Simulation summary

formula, space group, system, theory, remark, result
isolated Rh atom dissolved in borosilicate glass (B/Si = 4/15), -, "charge +1, Fermi level at mid-gap, mean over cells' lowest sites", DD-PBE0 on r2SCAN geometries, not checked against measurements; the glass is a bond-switching model, solution energy relative to an isolated Rh atom -1.90 eV
Ga₂O₃ in the amorphous state, -, "Ga atom (neighbours O at 1.90, 1.93 and 1.99 Å; H at 1.51 Å; nearest metal Ga at 2.94 Å; 1.51 Å from the defect) at an O vacancy holding one H (charge +1; as H on metal; the missing O was bonded to 3 Ga; nearest metals Ga at 1.6 Å, Ga at 2.8 Å, Ga at 3.0 Å, Ga at 3.1 Å and Ga at 3.3 Å)", LAK on r2SCAN geometries, "such values missed their lab check; a learned potential made the glass; the sign means little, as η is near 1", ⁷¹Ga C_Q 41.4 MHz; quadrupolar asymmetry parameter ηQ 0.93
N₃Nb₄, I4/mmm, "vacancy-mediated migration of hafnium, on Nb's site, paired with a vacancy of Nb", PBEsol on r2SCAN geometries, not checked against measurements, binding energy of the solute–vacancy pair (positive values mean binding) 0.09 eV
amorphous indium gallium oxide with an atomic In:Ga ratio of 1:5, -, "H atom (neighbours Ga at 1.59 Å (which has 4 O), Ga at 1.87 Å (4 O); nearest O at 2.28 and 2.57 Å) at an O vacancy holding one H (charge +1; as H on metal; the missing O was bonded to 3 Ga; nearest metals Ga at 1.8 Å, Ga at 2.0 Å, Ga at 2.1 Å, Ga at 3.1 Å and Ga at 3.6 Å)", HSE06 on r2SCAN geometries, "such values missed their lab check, which had only other elements; a learned potential made the glass", ²H C_Q 0.091 MHz; quadrupolar asymmetry parameter ηQ 0.14
reaction Ru(C2H5)Cp(CO)2(g) + 71/8 O2(g) → Ru(s) + 9 CO2(g) + 13/4 H2(g) + 7/4 H2O(g), -, -, rev-vdW-DF2, "this method missed its lab check, putting depositions too far uphill", "ΔE_rxn (electronic) -36.40 eV; ΔG_rxn (200 °C, each gas at 1 bar) -38.81 eV; ΔG_rxn (300 °C, each gas at 1 bar) -39.24 eV; ΔG_rxn (400 °C, each gas at 1 bar) -39.69 eV"
α-quartz SiO₂(0001) with a geminal silanol density of 9.7 × 10^14 OH/cm², -, "etch step (*O)2Si(OH)2 + HF(g) + NH3(g) → (*O)2SiF(OH) + H2O(g) + NH3(g) (HF replacing OH, with NH3 as the proton's relay), 1.44 nm² cell", rev-vdW-DF2//r2SCAN+rVV10, r2SCAN+rVV10 missed its lab check on barriers; a barrierless path may exist; a higher saddle may lie on the way; the saddle covers only a later part of the step; the saddle covers only part of the step; the saddle may be that of another motion, reverse barrier from the adsorbed products 0.24 eV
La2O3, P-3m1, "A-type structure, in tension along [2-1-10], other stresses relaxed", r2SCAN, past the first instability in r2SCAN, separation of the lanthanum–oxygen neighbours most extended by the load at 22.5% applied tensile strain 3.174 Å; separation of the lanthanum–oxygen neighbours most extended by the load at 25% applied tensile strain 3.201 Å; separation of the lanthanum–oxygen neighbours most extended by the load at 27.5% applied tensile strain 3.181 Å
gas-phase ligand-exchange reaction TaHCl₄ + AlH₃ → TaH₂Cl₃ + AlH₂Cl, -, -, ωB97X-D3(BJ), -, r_Ta–H (new bond in product 1) 1.74 Å; first-product Mayer bond order for the newly created Ta–H bond 0.98; Ta Hirshfeld charge (first product) 0.57 e; length of the newly formed Al–Cl bond in the second product 2.10 Å; Mayer bond order of the second product's new aluminum–chlorine bond 1.18; Hirshfeld partial charge q(Al) in the second product 0.52 e
polar orthorhombic HfO₂ doped with 3.12% Mg (cation-site basis) with both compensating (1.56%) and uncompensated (1.56%) vacancies on the O sites, -, "stress-free, one quasi-random Hf31MgO62 cell, single domain, axis 1 the long one and 3 along the polarization as counted from fluorite", r2SCAN+rVV10, not checked against measurements, stiffness matrix element C11 388 GPa; stiffness matrix element C22 396 GPa; stiffness matrix element C33 394 GPa; stiffness matrix element C23 131 GPa; stiffness matrix element C13 117 GPa; stiffness matrix element C12 151 GPa
monolayer NbOCl₂ in the NbOI₂ structure, -, "at +4% strain along the halogen-bridged axis with the other axis held, relaxed from a polar start", r2SCAN+rVV10, not checked against measurements, valence band maximum relative to the vacuum above (at X) -6.163 eV; Y-valley conduction band edge Ec relative to the vacuum level on the upper side -5.219 eV
GaInO₄Zn, R3m, "Nb_In defect, ordered model, charge +2, no free-carrier scattering, 1e20 defects/cm³, 300 K, relaxation-time approximation", PBEsol (partly with r2SCAN force constants) + T-matrix and Boltzmann transport, "the same calculation in r2SCAN missed its lab check on dopants that give free carriers; the defect's scattering is probably a little low; the change in the bonds probably reaches beyond the atoms calculated; the real, disordered material conducts heat much less well", phonon mean-free-path threshold below which 50% of heat conduction occurs 190 nm
single Cu adatom on Ag(111) with both in-plane lattice constants reduced by 1.5%, -, -, RPBE, the same calculation in r2SCAN+rVV10 missed its lab check on metal adatoms, "Ead, free-atom reference (negative for exothermic adsorption) -1.884 eV"
Si vacancy with added 2 H near the interface of nitrided SiO2 on 4H-SiC(11-20), -, 2.2 Å into the 4H-SiC from interface 1, HISS, one site in one model; a nearby site is lower; a lower state of another sort isn't counted; not checked against measurements, binding energy (positive if bound) relative to 2 free H atoms (Fermi level at the CBM of 4H-SiC) 8.49 eV
zinc blende InP, F4̄3m, "Mg_In–P_In center, charge +1, Cs symmetry, local vibrational mode: the 5th highest of 12 found about its light atoms", r2SCAN, further local modes may be missing; may lie within the host's longitudinal optical band, harmonic isotopic frequency shift on replacing ²⁴Mg with ²⁶Mg at the defect's Mg site -4.1 cm⁻¹
unsupported (100) nanosheet comprising 6 cationic layers of orthorhombic Pca21-HfO₂, -, "polar axis c, 1×2 cell, bare, doped with 2 Sm for Hf and 1 O vacancy per 51 Å² cell, dopants in the outermost cation layer", r2SCAN+rVV10, not checked against measurements; the doped film is only metastable, Sm doping energy relative to bixbyite Sm₂O₃ as reactant and monoclinic HfO₂ as product -0.112 eV per Sm; doping-induced change in the vacuum level difference (dopant-side surface minus opposite surface) -1.45 eV
bare rutile GeO2(110), -, "ordered monolayer of the amine C6H7N (R-NH2 → RNH2*, R = phenyl), 4.2 molecules per nm², 3 per cell", r2SCAN+rVV10 on rev-vdW-DF2 geometries, this kind of calculation missed its lab check; sensitive to the slab's thickness; such changes were mostly too negative; not every molecule is bonded to the surface, "work function shift relative to the uncoated surface, from the vacuum potential step in the absence of band bending -2.47 eV"
MoO2Br2 adsorbed on Mo(321) precovered with 10.8 O per nm², -, 1.11 nm² cell, rev-vdW-DF2, "the layer rearranges into a higher form than its reference, and a lower one may exist", "net charge of the adsorbed species by Bader analysis -1.91 e; work function change upon adsorption, ΔΦ 0.28 eV; top harmonic vibrational frequency of the adsorbed species 560 cm⁻¹"
diamond cubic Si, Fd-3m, "Au on Si's site next to interstitial O, in its lowest form at each charge", HSE06, -, "CTL (+1/0) referenced to the valence band edge, cell volume changed hydrostatically by -1.5% 0.302 eV; CTL (+1/0) referenced to the valence band edge, cell volume changed hydrostatically by +1.5% 0.300 eV; thermodynamic transition level +1/0 above the valence band edge for -2% biaxial strain on (001), in the most stable defect orientation 0.305 eV; thermodynamic transition level +1/0 above the valence band edge for +2% biaxial strain on (001), in the most stable defect orientation 0.155 eV; ε(+1/0) − E_VBM for the lowest-energy orientation under [110] uniaxial stress at -1% strain 0.294 eV; ε(+1/0) − E_VBM for the lowest-energy orientation under [110] uniaxial stress at +1% strain 0.272 eV"
"the aqueous cleavage of the Si-C bond of Si(OH)3-CH2F (a cluster model of a low-k film, as made or after a plasma) by acid hydrolysis with H3O⁺", -, "3 further explicit waters, etchant at 1 mol/L, associative path", ωB97M-V/SMD//B3LYP-D4, "this method missed its lab check; the change with temperature is unreliable; probably too high, as the hydronium must stay beside the bond", Δ‡G at 80 °C (greatest increase from the reactants or any preceding local minimum) 201.4 kJ/mol; log10 of the per-bond transition state theory rate in s⁻¹ at 80 °C in 1 M etchant -16.9; Δ‡G at 160 °C (greatest increase from the reactants or any preceding local minimum) 216.6 kJ/mol; log10 of the per-bond transition state theory rate in s⁻¹ at 160 °C in 1 M etchant -13.2
"hydroxylated monoclinic HfO2(001), with 7.6 bridging OH per nm²", -, "surface O atom (bonded to 2 Hf; accepting an H bond from O; 0.7 Å below the adsorbate-free surface's top heavy atom) beside reacted HBr (split into Br (on Hf) and H (on O)), coverage 0.95 per nm²", PBEsol ΔSCF on r2SCAN+rVV10 geometries, "its lab check passed, but had no case like this; other products may be lower", BE(O 1s) relative to E_vac of the surface prior to adsorption (single-line experimental calibration) 534.85 eV; oxygen 1s core-electron binding energy shift (ΔCEBE) from the same level in the substrate -0.55 eV
"(Bi, F) co-doped anatase TiO₂ (1 Bi_Ti + 1 F_O in 16 f.u.)", -, "lowest arrangement found, stress-free, space group P1, the ideal anatase cell's axes a ≤ b, single domain at 0 K and fixed strain", r2SCAN+rVV10 with PBEsol's Born charges and ε∞, "this method missed its lab check; functionals give different space groups; seems to include a switch that may be irreversible; the cell is polar, so this may be a frozen ferroelectric's response", "dielectric constant along b between fields of ±1 MV/cm 92.8; b-axis induced polarization at E = 1 MV/cm (stiffer bias polarity) 5.44 μC/cm2; energy storage density at 1 MV/cm along b, in the stiffer direction 2.69 J/cm³; change in polarization on applying 1 MV/cm along the softer of the ±b directions 10.82 μC/cm2; volumetric capacitive energy density at 1 MV cm⁻¹ along b, for the field sign giving the larger induced polarization 3.24 J/cm³"
interfacial diffusion of Ru at the Cu(111)/TaN(0001) coincidence interface with Ta-terminated WC-type TaN, -, "matched at 4:3 surface cells, rotated by 30°, TaN strained by -0.6% and -0.6%", RPBE, the same calculation in r2SCAN missed its lab check; an idealized interface; may depend on the cell's width, ΔE(Ru_Cu–V_Cu) vs. the lowest-energy Ru configuration there 0.57 eV
an N dangling bond (backed by two Si) with added H near the interface of Si3N4 on the polar faces of GaN, -, "3.4 Å into the amorphous Si3N4 from interface 2, the N face, (000-1), of GaN against Si3N4", r2SCAN, one site in one model; a lower structure may be missing; not checked against measurements, "passivation reaction energy relative to H₂ molecules, with the Fermi level at GaN midgap (negative if exothermic) -1.93 eV"
rock salt MgO, -, "Al_Mg–Ga_Mg center, charge 0", r2SCAN, -, Bader atomic charge at a single Mg site (distance to defect centre: 4.5 Å) 1.68 e; Bader atomic charge at a single Mg site (distance to defect centre: 5.4 Å) 1.67 e
4H-CSi, -, "B_Si–Cl_C center, 4H polytype, charge +2, on the Si site with 4 C at 1.88 to 1.89 Å and the C site with 4 Si at 1.88 to 1.90 Å, atom: C with 1 B at 1.64 Å and 3 Si at 1.90 to 1.93 Å, 1.6 Å from the defect", HSE06 ΔSCF on r2SCAN geometries, such values missed their lab check, C 1s core-level shift relative to the same site in the perfect crystal 0.86 eV; C 1s XPS chemical shift vs. the mean of all carbon sites in the defect-free crystal 0.83 eV
fully strained Si₀.₅Ge₀.₅ epilayer on (001)-oriented silicon, -, Si atom (bonded to 3 Si at 2.35 to 2.63 Å and 1 Ge at 2.40 Å; 2.1 Å from the defect's centre; 2.1 Å into the Si0.5Ge0.5 from the interface) at a Ge vacancy (charge -2; 3.5 Å into the Si0.5Ge0.5 from the interface) in a stack, r2SCAN ΔSCF on HSE06 geometries, atoms' shifts narrowly missed their lab check; one small model of the interface; the frozen core made Si's shifts 12% too large in test molecules, shift in the silicon 2p core-electron binding energy from its mean inside the pristine Si₀.₅Ge₀.₅ -0.71 eV
NTa, P6̄2m, "vacancy-mediated migration of aluminum, on Ta's site, paired with a vacancy of Ta", optB86b-vdW on r2SCAN geometries, not checked against measurements; may not be converged with the cell's size, binding energy of the solute–vacancy pair (positive values mean binding) -0.36 eV
CCHC(CC)CC* → CCHCCC* + C2* on Al/Ru-terminated RuAl(110), -, -, RPBE//rev-vdW-DF2, not checked against measurements, reaction energy for separately adsorbed reactants and products 0.27 eV
Sr adatom on free-standing O-doped 1H-MoSe₂ monolayer (one upper-face Se replaced by O), -, -, r2SCAN+rVV10, this method missed its lab check, "E_ads at the most favorable site, referenced to the isolated atom, positive for binding 2.66 eV; transition-state energy for penetration relative to the free atom 2.86 eV; energy relative to bulk Sr at its deepest site -0.68 eV; transition-state energy for passing through the sheet, relative to bulk Sr 4.84 eV; energy of the most strongly bound site measured from the adatom state on the pristine sheet -1.20 eV; energy relative to an adatom on the pristine sheet at the transition state for passing through 4.32 eV"
clean tungsten (110) surface, -, "ordered monolayer of the carboxylic acid C7H5F9O2 (R-COOH → RCOO* + ½ H2, R = 1H,1H,2H,2H-perfluorohexyl), 2.83 molecules per nm², 1 per cell", rev-vdW-DF2, "not checked against measurements; a carboxylate has bent over, and binds through its carbon too", "average reaction energy per adsorbate (uncoated surface and gas as reference, negative = favourable) -2.56 eV; areal reaction energy ΔE/A (uncoated surface and gas as reference, ΔE < 0 favorable) -7.3 eV/nm²"
hexagonal GaN, -, "Fe_Ga–Nᵢ center, charge 0, spin 2, about Cs symmetry, nucleus: Fe with 5 N at 1.77 to 2.06 Å, part of the defect and with the most spin", PBEsol on HSE06 geometries, -, spin density integrated over the atom's Voronoi cell 3.001 electrons
Cu(hfac) adsorbed on Al/Cu-terminated η2-CuAl(001) (axes b < c < a), -, hfac: hexafluoroacetylacetonate, rev-vdW-DF2, -, "minimum Cu-Cu bond length between adsorbate and surface 2.46 Å; shortest Cu–Al bond length between adsorbate and surface 2.49 Å; shortest O–Al bond length between adsorbate and surface 1.78 Å; shortest C–Al bond length between adsorbate and surface 2.18 Å; longest O-C bond length in the adsorbate 1.43 Å; r_max(C–C), adsorbate-internal bonds 1.53 Å"